Simulation summary

Calculations on substitutional ruthenium on the titanium site in antiferrodistortive SrTiO3 (charge 0, spin 1, about C1 symmetry, nucleus: Sr with 12 O at 2.65 to 2.87 Å, 3.39 Å from the atom with the most spin) with DD-PBE0 on HSE06 geometries (remark: some of the distortion may be the host's own; the isotropic part lacks core polarization) yield an isotropic ⁸⁷Sr hyperfine coupling a of -0.44 MHz and an axial ⁸⁷Sr hyperfine coupling b (A∥ = a + 2b) of -0.12 MHz.

With hybrid DFT (HSE06), we obtain for substitutional strontium on the hafnium site paired with substitutional nitrogen on the oxygen site in Hf1 O4 Zr1 (Pc, #7) (polar orthorhombic phase, Hf and Zr in alternate (001) planes, charge 0, spin 1/2, on the O site with 2 Hf and 1 Zr at a mean 2.11 Å, about C1 symmetry, nucleus: Sr with 7 O at 2.34 to 2.93 Å and 1 N at 2.70 Å, part of the defect, 2.7 Å from the atom with the most spin) (remark: the isotropic part lacks core polarization) an isotropic ⁸⁷Sr hyperfine coupling a of 0.71 MHz and an axial ⁸⁷Sr hyperfine coupling b (A∥ = a + 2b) of -0.32 MHz.